{"formula": "Si(111), with one H on each top Si atom", "case": "etch step (*Si)GeI3 → *SiI + GeI2(g) (GeI2 leaving), 1.15 nm² cell", "xc": "r²SCAN+rVV10", "remark": "its k-points omit Γ, so the gap may be too wide", "lowest unoccupied level of the slab (after the step, with any gaseous product gone, relative to vacuum) [eV]": -3.79}
{"formula": "hydroxylated α-cristobalite SiO2(101) (single silanols, 4.9 OH/nm²)", "case": "reaction O-H* + SiH3(NSi2H6) → O-SiH2(NSi2H6)* + H2 (first ligand exchange), cell area 1.63 nm²", "xc": "HSE06-D3(BJ)//r²SCAN+rVV10", "lowest unoccupied level of the slab (after the step, with any gaseous product gone, relative to vacuum) [eV]": -1.28}